Within r²SCAN+rVV10, Na$_{2}$SnGeCl$_{6}$ (#146) is found to have an electron effective mass for density of states calculations of 5.0 m₀, an effective density of states at the conduction band edge at 300 K of 2.8e+20 cm^-3, a CB1–CB2 separation of 0.00 eV, a valence-band hole effective mass of 1.6 m₀, a valence band DOS mass of 1.5 m₀ and an effective density of states in the valence band at 300 K of 4.8e+19 cm^-3. LiPbAuS2 (P2/c) was studied in r²SCAN, where its electron effective mass for density of states calculations equals 0.33 m₀, its effective density of states at the conduction band edge at 300 K equals 4.8e+18 cm^-3, its CB1–CB2 separation equals 0.59 eV, its valence-band hole effective mass equals 0.55 m₀, its valence band DOS mass equals 0.59 m₀ and its effective density of states in the valence band at 300 K equals 1.1e+19 cm^-3. AgInGeTe$_{4}$ (#82) was studied in r²SCAN+rVV10, where its electron effective mass for density of states calculations equals 0.55 m₀, its effective density of states at the conduction band edge at 300 K equals 1e+19 cm^-3, its CB1–CB2 separation equals 0.42 eV, its valence-band hole effective mass equals 0.51 m₀, its valence band DOS mass equals 1.3 m₀ and its effective density of states in the valence band at 300 K equals 3.9e+19 cm^-3. Within r²SCAN, ruthenium cadmium hydride (RuCd$_{2}$H$_{6}$) (#225) is found to have an electron effective mass for density of states calculations of 2.6 m₀, an effective density of states at the conduction band edge at 300 K of 1.1e+20 cm^-3, a CB1–CB2 separation of 0.63 eV, a valence-band hole effective mass of 3.4 m₀, a valence band DOS mass of 20 m₀ and an effective density of states in the valence band at 300 K of 2.2e+21 cm^-3. Within r²SCAN+U, nickel manganite (NiMn$_{2}$O$_{4}$) (#43) is found to have an electron effective mass for density of states calculations of 2.5 m₀, an effective density of states at the conduction band edge at 300 K of 9.8e+19 cm^-3, a CB1–CB2 separation within the CBM spin channel of 0.02 eV, a valence-band hole effective mass of 3.0 m₀, a valence band DOS mass of 8.5 m₀ and an effective density of states in the valence band at 300 K of 6.2e+20 cm^-3. Within r²SCAN, AcZnSbO$_{5}$ (#15) is found to have an electron effective mass for density of states calculations of 0.32 m₀, an effective density of states at the conduction band edge at 300 K of 4.6e+18 cm^-3, a CB1–CB2 separation of 2.68 eV, a valence-band hole effective mass of 2.4 m₀, a valence band DOS mass of 6.1 m₀ and an effective density of states in the valence band at 300 K of 3.7e+20 cm^-3. lithium mercury zinc fluoride (Li$_{2}$HgZnF$_{6}$) (#146) was studied in r²SCAN, where its electron effective mass for density of states calculations equals 0.56 m₀, its effective density of states at the conduction band edge at 300 K equals 1e+19 cm^-3, its CB1–CB2 separation equals 4.90 eV, its valence-band hole effective mass equals 5.7 m₀, its valence band DOS mass equals 14 m₀ and its effective density of states in the valence band at 300 K equals 1.3e+21 cm^-3. Na3FeSiO4(BO3) (P21/m) was studied in r²SCAN+U, where its electron effective mass for density of states calculations equals 18 m₀, its effective density of states at the conduction band edge at 300 K equals 2e+21 cm^-3, its CB1–CB2 separation within the CBM spin channel equals 0.00 eV, its valence-band hole effective mass equals 1.9 m₀, its valence band DOS mass equals 7.5 m₀ and its effective density of states in the valence band at 300 K equals 5.1e+20 cm^-3. NpZrN$_{2}$Te (#11) was studied in r²SCAN, where its electron effective mass for density of states calculations equals 9.5 m₀, its effective density of states at the conduction band edge at 300 K equals 7.4e+20 cm^-3, its CB1–CB2 separation within the CBM spin channel equals 0.00 eV, its valence-band hole effective mass equals 0.71 m₀, its valence band DOS mass equals 1.6 m₀ and its effective density of states in the valence band at 300 K equals 5.1e+19 cm^-3. Within r²SCAN+rVV10, C$_{6}$H$_{9}$CdCl$_{2}$N$_{3}$S (#2) is found to have an electron effective mass for density of states calculations of 5.3 m₀, an effective density of states at the conduction band edge at 300 K of 3.1e+20 cm^-3, a CB1–CB2 separation of 0.01 eV, a valence-band hole effective mass of 16 m₀, a valence band DOS mass of 14 m₀ and an effective density of states in the valence band at 300 K of 1.3e+21 cm^-3. Within r²SCAN, BiB$_{3}$S$_{6}$ (#1) is found to have an electron effective mass for density of states calculations of 1.7 m₀, an effective density of states at the conduction band edge at 300 K of 5.4e+19 cm^-3, a CB1–CB2 separation of 1.16 eV, a valence-band hole effective mass of 1.3 m₀, a valence band DOS mass of 1.9 m₀ and an effective density of states in the valence band at 300 K of 6.6e+19 cm^-3. Within r²SCAN+rVV10, Ca5SnSe6 (C2/m) is found to have an electron effective mass for density of states calculations of 0.94 m₀, an effective density of states at the conduction band edge at 300 K of 2.3e+19 cm^-3, a CB1–CB2 separation of 0.55 eV, a valence-band hole effective mass of 2.1 m₀, a valence band DOS mass of 3.8 m₀ and an effective density of states in the valence band at 300 K of 1.8e+20 cm^-3. Within r²SCAN+rVV10, C14H18N6 (P-1) is found to have an electron effective mass for density of states calculations of 4.0 m₀, an effective density of states at the conduction band edge at 300 K of 2e+20 cm^-3, a CB1–CB2 separation of 0.23 eV, a valence-band hole effective mass of 3.3 m₀, a valence band DOS mass of 5.3 m₀ and an effective density of states in the valence band at 300 K of 3.1e+20 cm^-3. ThTa4O12 (I4/mmm) was studied in r²SCAN, where its electron effective mass for density of states calculations equals 0.51 m₀, its effective density of states at the conduction band edge at 300 K equals 9e+18 cm^-3, its CB1–CB2 separation equals 0.52 eV, its valence-band hole effective mass equals 3.1 m₀, its valence band DOS mass equals 3.1 m₀ and its effective density of states in the valence band at 300 K equals 1.4e+20 cm^-3. Na2Sr3CeS6 (C2/m) was studied in r²SCAN+rVV10, where its electron effective mass for density of states calculations equals 37 m₀, its effective density of states at the conduction band edge at 300 K equals 5.6e+21 cm^-3, its CB1–CB2 separation equals 0.14 eV, its valence-band hole effective mass equals 2.9 m₀, its valence band DOS mass equals 3.9 m₀ and its effective density of states in the valence band at 300 K equals 1.9e+20 cm^-3. cesium gold arsenide (CsAu$_{2}$As) (#63) was studied in r²SCAN+rVV10, where its electron effective mass for density of states calculations equals 0.42 m₀, its effective density of states at the conduction band edge at 300 K equals 6.9e+18 cm^-3, its CB1–CB2 separation equals 0.21 eV, its valence-band hole effective mass equals 0.66 m₀, its valence band DOS mass equals 2.3 m₀ and its effective density of states in the valence band at 300 K equals 8.8e+19 cm^-3.